| Crystal | Space group | Case | Functional | Remark | Result |
|---|---|---|---|---|---|
| HgZnSe$_2$ | P3m1 | +1.5% shear strain between [11-20] and [1-100] | DFT (PBEsol) | - | lowest zone-center optical phonon frequency (negative if imaginary) 28.38 cm⁻¹ |
| TiO$_2$ | P3$_2$21 | - | Buckingham (force field) | - | lowest zone-center optical phonon frequency (negative if imaginary) 55.95 cm⁻¹ |
| PtAgCuAl | F$\bar{4}$3m | - | EAM (force field) | - | lowest zone-center optical phonon frequency (negative if imaginary) 113.3 cm⁻¹ |
| AlH$_2$F | P4/mmm | on the lattice of GaH2F | DFT (PBEsol) | doubtful: two programs disagree under PBEsol | lowest zone-center optical phonon frequency (negative if imaginary) -80.69 cm⁻¹ |
| SiGe | P$\bar{3}$m1 | - | DFT (PBE) | - | lowest zone-center optical phonon frequency (negative if imaginary) 72.73 cm⁻¹ |
| CdZnSSe | R3m | +0.5% biaxial strain in the (0001) plane | DFT (PBEsol) | - | lowest zone-center optical phonon frequency (negative if imaginary) 45.77 cm⁻¹ |
| CuPt-ordered GaAlAs$_2$ | - | -0.75% uniaxial strain along [0001] | DFT (PBEsol) | - | lowest zone-center optical phonon frequency (negative if imaginary) 61.60 cm⁻¹ |
| PbSnSbCl | Amm2 | - | DFT-LDA | - | lowest zone-center optical phonon frequency (negative if imaginary) 21.66 cm⁻¹ |
| InAl2P3 | P3m1 | +2% uniaxial strain along [1-100], other dimensions held | DFT (PBE) | - | lowest zone-center optical phonon frequency (negative if imaginary) 65.51 cm⁻¹; orientationally averaged electronic relative permittivity ε$_r$,∞ 9.038; polarization-averaged long-wavelength refractive index 3.006 |
| MgZnO$_2$ | Cm | -1.5% biaxial strain in the (001) plane | DFT (PBEsol) | - | lowest zone-center optical phonon frequency (negative if imaginary) 105.2 cm⁻¹; orientationally averaged electronic relative permittivity ε$_r$,∞ 3.727; polarization-averaged long-wavelength refractive index 1.931 |
| Ag$_2$Mn$_2$AsSb | P4mm | - | PET-OMat-S (machine-learned potential) | - | lowest zone-center optical phonon frequency (negative if imaginary) 49.47 cm⁻¹ |
| Ge$_2$SnN$_4$ | P2$_1$/m | - | PET-MAD-S 1.6 (machine-learned potential) | - | lowest zone-center optical phonon frequency (negative if imaginary) 78.77 cm⁻¹ |
| Ti$_4$NbN$_5$ | Immm | - | SevenNet-0 (machine-learned potential) | - | lowest zone-center optical phonon frequency (negative if imaginary) 98.15 cm⁻¹ |
| Ge$_3$HfTi$_2$O$_9$ | P4/mmm | - | MACE-MPA-0 (machine-learned potential) | - | lowest zone-center optical phonon frequency (negative if imaginary) -262.7 cm⁻¹ |
| PbSnS$_2$ | R$\bar{3}$m | - | DFT-LDA | - | lowest zone-center optical phonon frequency (negative if imaginary) 53.46 cm⁻¹ |
| NbPBr | P$\bar{6}$m2 | - | vdW-DF-cx | - | lowest zone-center optical phonon frequency (negative if imaginary) 30.11 cm⁻¹ |
| Mg$_2$ZnO$_3$ | I4/mmm | +0.8% biaxial strain in the (001) plane | DFT (PBEsol) | - | lowest zone-center optical phonon frequency (negative if imaginary) 156.6 cm⁻¹; orientationally averaged electronic relative permittivity ε$_r$,∞ 3.857; polarization-averaged long-wavelength refractive index 1.964; linear birefringence (e-ray index minus o-ray index) -0.036 |
| CdMg$_6$Se$_3$Te$_4$ | R3m | - | PET-OMat-S (machine-learned potential) | - | lowest zone-center optical phonon frequency (negative if imaginary) 20.00 cm⁻¹ |
| SnGeSTe | R3m | - | DFT (PBEsol) | - | lowest zone-center optical phonon frequency (negative if imaginary) 71.34 cm⁻¹ |
| TiNiSi$_2$ | P4/mmm | -1.5% biaxial strain in the (001) plane | PET-OMat-S (machine-learned potential) | - | lowest zone-center optical phonon frequency (negative if imaginary) 61.65 cm⁻¹ |
| PbSnSTe | Pmmn | +2.4% uniaxial strain along [001], other dimensions held | PET-OMat-S (machine-learned potential) | - | lowest zone-center optical phonon frequency (negative if imaginary) -40.62 cm⁻¹ |
| wurtzite GaSb | P6$_3$mc | - | PET-OMAD-S (machine-learned potential) | - | lowest zone-center optical phonon frequency (negative if imaginary) 40.80 cm⁻¹ |
| Mo3S4Se2 | - | sheet | DFT-LDA | - | lowest zone-center optical phonon frequency (negative if imaginary) 113.6 cm⁻¹ |
| MgHfO$_3$ | Pm$\bar{3}$m | - | CHGNet 0.3.0 (machine-learned potential) | - | lowest zone-center optical phonon frequency (negative if imaginary) -264.3 cm⁻¹ |